Calculated properties

Crystal  Symmetry  Functional  Result
orthorhombic Ti2TaSn  Cmcm, no. 63  r2SCAN meta-GGA  ratio of the second-largest to the largest principal plasma energy 0.86; α_sol (flat surface) 45 %; light transmittance τv of a layer of thickness 10 nm under daylight illumination 24 %; negative of the ratio of the real to the imaginary part of the permittivity at 633 nm 0.00; reflectance at 633 nm 52 %; reflectance contrast between polarisations at 633 nm 3 points
tetragonal Zr2Ir  I4/mcm, no. 140  r2SCAN meta-GGA  ratio of the second-largest to the largest principal plasma energy 1; α_sol (flat surface) 41 %; light transmittance τv of a layer of thickness 10 nm under daylight illumination 21 %; negative of the ratio of the real to the imaginary part of the permittivity at 633 nm 0.00; reflectance at 633 nm 55 %; reflectance contrast between polarisations at 633 nm 3 points
D023-ZrGa3  -  r2SCAN meta-GGA  ratio of the second-largest to the largest principal plasma energy 1; α_sol (flat surface) 40 %; negative of the ratio of the real to the imaginary part of the permittivity at 1550 nm 0.08; reflectance at 1550 nm 70 %; reflectance contrast between polarisations at 1550 nm 16 points
rhombohedral Sc5Se4S  R-3m, no. 166  r2SCAN meta-GGA  ratio of the second-largest to the largest principal plasma energy 1; α_sol (flat surface) 42 %; light transmittance τv of a layer of thickness 200 nm under daylight illumination 0.00 %; negative of the ratio of the real to the imaginary part of the permittivity at 555 nm 0.59; reflectance at 555 nm 45 %; reflectance contrast between polarisations at 555 nm 1 points
hexagonal Sc6CoSb2  P-62m, no. 189  r2SCAN+rVV10  ratio of the second-largest to the largest principal plasma energy 0.54; α_sol (flat surface) 52 %; light transmittance τv of a layer of thickness 200 nm under daylight illumination 0.00 %; negative of the ratio of the real to the imaginary part of the permittivity at 555 nm 0.00; reflectance at 555 nm 42 %; reflectance contrast between polarisations at 555 nm 4 points
orthorhombic Y2B3C2  Cmmm, no. 65  r2SCAN meta-GGA  ratio of the second-largest to the largest principal plasma energy 0.83; α_sol (flat surface) 53 %; light transmittance τv of a layer of thickness 10 nm under daylight illumination 52 %; negative of the ratio of the real to the imaginary part of the permittivity at 633 nm 0.00; reflectance at 633 nm 37 %; reflectance contrast between polarisations at 633 nm 19 points
orthorhombic SmSnBi  Cmcm, no. 63  r2SCAN+rVV10  ratio of the second-largest to the largest principal plasma energy 0.95; α_sol (flat surface) 38 %; light transmittance τv of a layer of thickness 200 nm under daylight illumination 0.00 %; negative of the ratio of the real to the imaginary part of the permittivity at 555 nm 0.01; reflectance at 555 nm 51 %; reflectance contrast between polarisations at 555 nm 2 points
Pd3B  C2/m  r2SCAN meta-GGA  ratio of the second-largest to the largest principal plasma energy 0.91; α_sol (flat surface) 37 %; light transmittance τv of a layer of thickness 10 nm under daylight illumination 35 %; negative of the ratio of the real to the imaginary part of the permittivity at 633 nm 0.482; reflectance at 633 nm 60 %; reflectance contrast between polarisations at 633 nm 10 points